Computed values

formula & space group & method & remark & E_mix (ref. RaBi₂O₆ and RaSb₂O₆, both P3̄1m) [meV per atom] \\
\hline
monoclinic Ra₂Bi₃SbO₁₂ & C2, No. 5 & OFR2 & doubtful: it includes the strain energy of another functional's geometry & 1.782 \\
monoclinic Ra₂BiSb₃O₁₂ & C2, No. 5 & GGA-PBEsol & - & 2.258 \\